DFT results

amorphous ternary oxide containing indium and gallium in a mole ratio of 1 to 2, Ga atom (bonded to 5 O at 1.83 to 2.21 Å), melt-quench model no. 8, without defects by HSE06 on r²SCAN geometries (remark: such values missed their lab check; a learned potential made the glass) => NQCC C_Q for Ga-71 19.8 MHz
β-Ga2O3 (C2/m), K on Ga's site, charge -1, spin 1/2, on the Ga site with 6 O at a mean 2.00 Å, about C1 symmetry, nucleus: Ga with 6 O at 1.93 to 2.08 Å, 3.26 Å from the atom with the most spin by DD-PBE0 on HSE06 geometries (remark: this charge is never the stable one; the isotropic part lacks core polarization) => A_iso(⁶⁹Ga) -11.6 MHz, dipolar hyperfine coupling T(⁶⁹Ga) (A∥ = A_iso + 2T) 0.39 MHz